DFT results

Crystal & Space group & System & Functional & Remark & Result \\
\hline
amorphous In-Zn-O with In:Zn = 1:2 & - & In atom (bonded to 6 O; to 5 O without the defect; 3.55 Å from the defect) at an O vacancy (charge 0; the missing O was bonded to 5 Zn; nearest metals Zn at 1.7 Å, Zn at 1.8 Å, Zn at 2.0 Å, Zn at 2.1 Å and Zn at 2.5 Å) & LAK on r²SCAN geometries & such values missed their lab check, which had only other elements; a learned potential made the glass; it may ionize in a larger cell & quadrupole coupling C_Q of ¹¹⁵In 110 MHz \\
4H-SiC & P6$_3$mc & defect pair of a Mg-on-Si substitution and a P-on-C substitution, 4H polytype, charge +1, spin 1, on the quasi-cubic site of C and the quasi-cubic site of Si, about Cs symmetry, nucleus: Si with 4 C at 1.85 to 1.88 Å, 1.85 Å from the atom with the most spin, mean of 2 alike, the lower in isotropic coupling's size of 2 such & DD-PBE0 on HSE06 geometries & the isotropic part lacks core polarization & isotropic ²⁹Si hyperfine coupling a 13.0 MHz; axial ²⁹Si hyperfine coupling b (A∥ = a + 2b) -0.15 MHz \\
amorphous oxide with a metal composition of In:Ga:Zn = 5:1:6 & - & Zn atom (bonded to 4 O; 2.40 Å from the defect) at interstitial H (charge -1; as a hydroxyl; nearest metals Zn at 2.3 Å, Zn at 2.4 Å, Zn at 2.5 Å, In at 2.5 Å and Zn at 2.8 Å) & LAK on r²SCAN geometries & such values missed their lab check; a learned potential made the glass; it may ionize in a larger cell; metals trap two of the electrons, and in HSE06 such forms are almost never as stable as charge +1 & quadrupole coupling C_Q of ⁶⁷Zn 16.4 MHz \\
hydrogen-covered (100) face of Si$_{0.5}$Ge$_{0.5}$ (2×1 phase, one H bound to each dimer atom) & - & band of the symmetric N-C stretch of CH3 bonded to N (3 modes per cell) at the reacting site after the step Si-H* + Hf(NMe2)4 → Si-Hf(NMe2)3* + HNMe2, simulation cell of 1.2 nm² & r²SCAN+rVV10 & not checked against measurements; one random arrangement of the alloy; the product may have lower forms & infrared intensity (per cell, field normal to the surface) 13 km/mol \\
TS3 (aqueous Mo–O cleavage by HF$_2$⁻, MoO$_2$(OH)-OMoO$_2$OH cluster model of MoO$_3$) & - & 1 further explicit water, etchant at 1 mol/L, a path on which the metal first binds the new group; at this point: Mo-O breaks and H transfer & B3LYP-D4/C-PCM & - & Mo-O distance (bond to the leaving group) 2.533 Å; magnitude of the imaginary frequency 570 cm-1 \\
alpha-Al$_2$O$_3$ & R$\bar{3}$c & defect pair of a La-on-Al substitution and an O vacancy, spin-polarized, total moment 0 μB at charge state +2 and 1 μB at charge state +1, not the lowest-energy structure but a metastable one at charge state +1 & r²SCAN + one-dimensional multiphonon theory with HSE06 coupling & other routes probably dominate; such values missed their lab check badly, and real capture can be far faster & direct multiphonon capture cross-section at 300 K (electron capture at charge +2) 1e-20 cm² \\
N at the Σ13 (510)[001] symmetric tilt grain boundary in fcc Cu & - & 1.02 solute atoms per nm² & GGA-PBEsol & the same calculation in r2SCAN missed its lab check & segregation energy from its most stable site in bulk Cu (negative if bound) (most stable site) -1.03 eV \\
β-Ga2O3 & C2/m & S on O's site next to a vacancy of Ga, charge 0, spin 1/2, on the Ga site with 4 O at a mean 1.84 Å and the O site with 3 Ga at a mean 1.87 Å, about C1 symmetry, nucleus: S with 1 O at 1.60 Å and 1 Ga at 2.30 Å, part of the defect and with the most spin & DD-PBE0 on HSE06 geometries & a lower, rearranged state exists & net spin on the atom (in its Voronoi cell) 0.562 electrons \\